Calculated properties

Crystal; Symmetry; Theory; Remark; Energy of formation [eV per atom]
CaAu4Ag2; I4/mmm; HSE06; doubtful: it includes the strain energy of another functional's geometry; -0.3
monoclinic Nb2Y5O12; C2/m; SOGGA; doubtful: it includes the strain energy of another functional's geometry; -3.4
monoclinic ZnGe2O5; C2/c; PBEsol; -; -1.7
orthorhombic NiScP; Pnma; WC; doubtful: it includes the strain energy of another functional's geometry; -1.3